Simulation summary

DD-PBE0 gives H_O in a-InAlO (In:Al = 2:1) (remark: a learned potential made the glass; not checked against measurements; in r2SCAN it would probably ionise first at some sites) a standard deviation over sites of the lowest single-hop barrier (charge +1, H moves among the metals) of 0.39 eV.
HISS predicts that interstitial H in amorphous In2O3 (in cells of 150 atoms) (remark: a learned potential made the glass; not checked against measurements; in r2SCAN it would probably ionise first at most sites; a larger cell would probably lower r2SCAN's barrier at most sites) has a standard deviation over sites of the lowest single-hop barrier (charge -1, H moves among the metals) of 0.40 eV.
HISS predicts that an O vacancy in amorphous In-Sn-Zn oxide (In:Sn:Zn = 3:1:2) (remark: a learned potential made the glass; not checked against measurements) has a standard deviation over sites of the lowest single-hop barrier (charge +2, the vacancy moves) of 0.40 eV.
r²SCAN predicts that amorphous InGaZnO4 containing an Cl_i defect (remark: a learned potential made the glass; not checked against measurements; a lower hop is often missed; one hop doesn't show how mobile it is) has a standard deviation over sites of the lowest single-hop barrier (charge -1, Cl moves to another place) of 0.66 eV.
HSE06 (relaxed in HSE06) predicts that an O vacancy in amorphous In-Sn oxide (In:Sn = 9:1) (remark: a learned potential made the glass; not checked against measurements) has a standard deviation over sites of the lowest single-hop barrier (charge +2, the vacancy moves) of 0.26 eV.
HSE gives a-In-Ga-Mg-O (In:Ga:Mg = 1:1:1) containing an H_i defect (remark: a learned potential made the glass; not checked against measurements) a standard deviation over sites of the lowest single-hop barrier (charge +1, the proton moves to another O) of 0.30 eV.
r²SCAN predicts that H_O in a-SnZnO (Sn:Zn = 1:1) (remark: a learned potential made the glass; not checked against measurements; only 4 of 12 sites gave a value) has a standard deviation over sites of the lowest single-hop barrier (charge +1, H moves among the metals) of 0.39 eV.
HSE06 (relaxed in HSE06) predicts that Cl_O in amorphous In-Ga-Zn-O (In:Ga:Zn = 1:4:1) (remark: a learned potential made the glass; not checked against measurements; a lower hop is often missed; one hop doesn't show how mobile it is) has a standard deviation over sites of the lowest single-hop barrier (charge +1, Cl moves to another place) of 0.35 eV.
HSE06 (relaxed in HSE06) gives interstitial H in non-crystalline Sn-Zn oxide of metal ratio Sn:Zn = 2:1 (remark: a learned potential made the glass; not checked against measurements) a standard deviation over sites of the lowest single-hop barrier (charge +1, the proton moves to another O) of 0.16 eV.
HISS gives interstitial H in non-crystalline In-Ta oxide of metal ratio In:Ta = 5:1 (remark: a learned potential made the glass; not checked against measurements) a standard deviation over sites of the lowest single-hop barrier (charge +1, the proton moves to another O) of 0.28 eV.
HISS gives oxygen vacancy in amorphous mixed In–W oxide, metal ratio In:W = 5:1 (remark: a learned potential made the glass; not checked against measurements; only 12 of 24 sites gave a value; in r2SCAN it would probably ionise first at most sites; a larger cell would probably lower r2SCAN's barrier at some sites) a standard deviation over sites of the lowest single-hop barrier (charge 0, the vacancy moves) of 0.90 eV.
HSE06 (relaxed in HSE06) predicts that Cl_O in amorphous In-Ga-Zn-O (In:Ga:Zn = 2:2:1) (remark: a learned potential made the glass; not checked against measurements; a lower hop is often missed; one hop doesn't show how mobile it is; the sites that gave a value needn't be typical) has a standard deviation over sites of the lowest single-hop barrier (charge +1, Cl moves to another place) of 0.49 eV.